DFT results

orthorhombic ordered Sn0.5Si0.5O2 [Cmmm], +0.8% biaxial strain in the (100) plane by GGA-PBE → lowest optical phonon at the zone centre (negative if imaginary) 145.6 cm⁻¹, mean electronic relative permittivity 4.219
tetragonal Fe2Pt3Ni3 [P4mm] by EAM (force field) → lowest optical phonon at the zone centre (negative if imaginary) 93.34 cm⁻¹
GaBP2 [P3m1], -1% biaxial strain in the (0001) plane by GGA-PBEsol → lowest optical phonon at the zone centre (negative if imaginary) 113.3 cm⁻¹
rhombohedral ordered LiCd0.5Zn0.5F3 [R3] by SevenNet-l3i5 (machine-learned potential) → lowest optical phonon at the zone centre (negative if imaginary) 110.1 cm⁻¹
tetragonal ordered ZnS0.5Se0.5 [P-4m2] by GGA-PBEsol → lowest optical phonon at the zone centre (negative if imaginary) 69.46 cm⁻¹
monoclinic ScAlGaN3 [C2/c] by PET-MAD-S 1.6 (machine-learned potential) → lowest optical phonon at the zone centre (negative if imaginary) 148.1 cm⁻¹
InAlBN3 [P3m1] by MACE-MPA-0 (machine-learned potential) → lowest optical phonon at the zone centre (negative if imaginary) 99.24 cm⁻¹
Li2HOI [Pnma] by GGA-PBEsol → lowest optical phonon at the zone centre (negative if imaginary) 25.94 cm⁻¹, mean electronic relative permittivity 2.879, long-wavelength refractive index (mean over directions) 1.697
AlRuO3 [Pm-3m] by GGA-PBE (remark: not the ground state) → lowest optical phonon at the zone centre (negative if imaginary) -220.7 cm⁻¹
cubic TlPbI3 [Pm-3m] by rSCAN → lowest optical phonon at the zone centre (negative if imaginary) -36.38 cm⁻¹
orthorhombic Ga2AlNAs2 [Imm2] by MACE-MPA-0 (machine-learned potential) → lowest optical phonon at the zone centre (negative if imaginary) 85.58 cm⁻¹
trigonal GaAlNP [P3m1] by GGA-PBEsol → lowest optical phonon at the zone centre (negative if imaginary) 115.2 cm⁻¹
trigonal In2AlSb3 [P3m1] by r²SCAN → lowest optical phonon at the zone centre (negative if imaginary) 32.90 cm⁻¹
WCo3 [Pm-3m] by GGA-PBE → lowest optical phonon at the zone centre (negative if imaginary) 150.1 cm⁻¹
ZrS2, ultrathin sheet, +0.75% uniaxial strain along a shortest lattice vector by LDA → lowest optical phonon at the zone centre (negative if imaginary) 160.3 cm⁻¹
GeSi3 [R3m] by PET-MAD-S 1.6 (machine-learned potential) → lowest optical phonon at the zone centre (negative if imaginary) 100.1 cm⁻¹
tetragonal Sc2GaN3 [I4/mmm] by GGA-PBE → lowest optical phonon at the zone centre (negative if imaginary) 49.54 cm⁻¹
wurtzite InN [P63mc], +1.5% uniaxial strain along [1-100] by GGA-PBEsol → lowest optical phonon at the zone centre (negative if imaginary) 83.80 cm⁻¹
tetragonal GaBN2 [P-4m2] by PET-OMAD-S (machine-learned potential) → lowest optical phonon at the zone centre (negative if imaginary) 328.5 cm⁻¹
trigonal ordered Cd0.5Zn0.5Te [P3m1] by PBE+D3(BJ) → lowest optical phonon at the zone centre (negative if imaginary) 27.24 cm⁻¹
SnGePbSiO8 [Imm2] by SevenNet-l3i5 (machine-learned potential) → lowest optical phonon at the zone centre (negative if imaginary) 65.48 cm⁻¹
orthorhombic AsTaF8 [Cmmm] by PET-MAD-S 1.6+D3(BJ) (machine-learned potential) → lowest optical phonon at the zone centre (negative if imaginary) -206.8 cm⁻¹
TiO2-II by GGA-PBEsol → lowest optical phonon at the zone centre (negative if imaginary) 147.0 cm⁻¹, mean electronic relative permittivity 7.512, long-wavelength refractive index (mean over directions) 2.741 [expt.: TiO2 (phase not stated): refractive index 2.72 (powder, at 589 nm, pigment); TiO2 (rutile, P42/mnm): electronic permittivity 7.37 (weighted mean over directions)]
CuPt-ordered In0.5Ga0.5P, at 4.5 GPa by RPBE+D3 → lowest optical phonon at the zone centre (negative if imaginary) 53.71 cm⁻¹